According to r²SCAN+rVV10 with HSE06 band edges, Se vacancy in SbAsTeSe2 (R3m) (site 3a at 0 0 0.39, in the growth that favours it most) (remark: further charges may be stable) has a defect formation energy ΔH_D,q (q = +2, E_F = E_V) of 0.47 eV and a defect formation energy ΔH_D,q (q = 0, E_F = E_V) of 1.24 eV.
According to r2SCAN meta-GGA, the (102) surface of BaLa2ZnO5 (I4/mcm) (ending in La over O) has an outward displacement of the outermost La atoms relative to the slab centre of -0.08 Å.
At the r2SCAN meta-GGA level, the RuPdAl2(001) surface (P4/mmm) (Pd-terminated, with Al beneath) shows a work function of 4.31 eV.
According to r2SCAN meta-GGA, Ti3O3N2 (Cmcm) has an energy above the hull (EAH) of 14 meV/atom, an E_coh per atom of 6.62 eV per atom and a calculated density of 3.99 g cm⁻³.
At the HSE06 hybrid DFT level, In incorporated on the Ga sublattice adjacent to Mg incorporated on the Ga sublattice in GaN (remark: shallow levels aren't counted) shows a lowest stable charge state of -1 e.
According to r2SCAN meta-GGA, a neutral Ti vacancy in ZrTi2N (Cmmm) (Ti-rich) has an E_f (unrelaxed) of 4.25 eV and a variation of the total magnetic moment of 0.0 μ_B.
According to HSE06 hybrid DFT, Cl incorporated on the O sublattice in orthorhombic SrSnO3 (Pnma) (site 4c at 0.49 0.25 0.57) (remark: further charges may be stable) has a (0/+) CTL above the VBM of 3.51 eV and a (0/+) CTL below the CBM of 0.02 eV.
At the r2SCAN meta-GGA level, Si incorporated on the Hf sublattice adjacent to Ta incorporated on the Hf sublattice in baddeleyite-type HfO2 (remark: some electrons of Si_Hf–Ta_Hf(-2) may be the host's own) shows a (2−/−) CTL above the VBM of 4.38 eV.
At the r²SCAN with HSE06 band edges level, N incorporated on the O sublattice in KNa2BO3 (Pmmn) (site 4f at 0.54 0.25 0.66, in the growth that favours it most) shows a formation energy with the Fermi level at midgap of 1.44 eV.
At the r²SCAN+rVV10 with HSE06 band edges level, Br incorporated on the I sublattice in alpha-ZrI2 (P21/m) (site 2e at 0.39 0.25 0.85, in the growth that favours it most) shows a formation energy with the Fermi level at midgap of 0.09 eV.
At the r²SCAN+rVV10 level, the (10-1) surface of Ba2SiSe4 (P21/m) (ending in Ba over Se) shows an outward displacement of the outermost Ba atoms relative to the slab centre of -0.23 Å.
According to HSE06 hybrid DFT, WSe2 (R3m) has a computed E_g (monolayer) of 2.02 eV.